Simulation summary

Q: What does transition-state theory on r2SCAN+rVV10 give for the reaction HfCp(NMe2)3 → Hf(C5H5)(NMe2)2* + NMe2* (HfCp(NMe2)3 = (cyclopentadienyl)tris(dimethylamido)hafnium) at a full inhibitor layer of pyrrole (bound by pyrrole → C4H4N* + ½ H2; 4.7 per nm²) on clean (110) surface of tungsten (10 Pa gas pressure, 1.48 nm² cell) (remark: not checked against measurements; a structure isn't fully relaxed; from a constrained structure, not a true saddle; the final products' energy is unknown; with estimated vibrations)?
A: The log10 of the net rate per site in s⁻¹ at 150 °C, ignoring competing reactions is -59.9, the log10 of the net rate per site in s⁻¹ at 250 °C, ignoring competing reactions is -49.8 and the log10 of the net rate per site in s⁻¹ at 350 °C, ignoring competing reactions is -43.0.

Task: estimate the HSE06+rVV10 on r2SCAN+rVV10 geometries result for one Pd atom on free-standing pristine monolayer 1T-PtS2 (remark: not checked against measurements).
Answer: through-plane migration barrier across the sheet from the landing site 3.75 eV

Task: estimate the B2GP-PLYP-D3(BJ)//ωB97X-D3(BJ) result for the reaction Mo(NH2)2(g) → Mo(NH2)(g) + NH2(g) (remark: not checked against measurements; a structure keeps a stray imaginary mode).
Answer: 0 K bond dissociation energy 3.67 eV

Task: estimate the hybrid DFT (HSE06) result for a tin substitutional on hafnium in monoclinic hafnium oxide (P2_1/c) (charge -1, spin 1/2, about C1 symmetry, nucleus: O with 3 Hf at 2.12 to 2.19 Å and 1 Sn at 2.31 Å, 2.31 Å from the atom with the most spin) (remark: this charge is never the stable one).
Answer: atomic p spin population ρp (PAW sphere) 0.059 electrons

Task: estimate the DD-RSH-CAM result for fluorine in an interstitial position in monoclinic arsenic telluride (remark: this charge state isn't settled).
Answer: nearest-neighbour F–As distance, charge state +1 1.79 angstrom and nearest-neighbour F–Te distance, charge state -1 2.54 angstrom

Task: estimate the DFT (PBEsol) result for randomly placed interstitial O atoms in CoSi2 (Fm-3m) (5.8 per 100 lattice sites) (remark: not fully relaxed).
Answer: typical O–O NN distance 3.81 angstrom, typical dNN(O→Co) 1.98 angstrom, typical dNN(O→Si) 1.68 angstrom, typical Co–Co NN distance 3.72 angstrom, typical dNN(Co→Si) 2.22 angstrom and typical Si–Si NN distance 2.60 angstrom

Task: estimate the ωB97M-V/C-PCM//B3LYP-D4 result for the aqueous cleavage of the Ga-O bond of [Ga(OH)3-OSi(OH)3]⁻ (a cluster model of a silicate of Ga) by H2O2 (keeping its O-O bond) (3 further explicit waters, etchant at 1 mol/L, a path on which the metal first binds the new group) (remark: this method missed its lab check; the change with temperature is unreliable; the metal has fewer neighbors than in many solids, so may react far more easily than its film; the metal may hold too few waters; ωB97M-V's barriers on metals are below measured ones; forms with a further bridge, which can be much lower, were left out).
Answer: log10 k (Eyring, per bond, k in s⁻¹, 80 °C, 1 M etchant) 2.2

Task: estimate the ωB97M-V//ωB97X-D3(BJ) result for gaseous NEtMe (name: ethylmethylaminyl radical).
Answer: adiabatic electron affinity (EA_a) 0.57 eV